First-principles data

When Ti3VCrN5 (R3m) is calculated with HSEsol (remark: doubtful), the average volume per atom is 9.0 A^3/atom.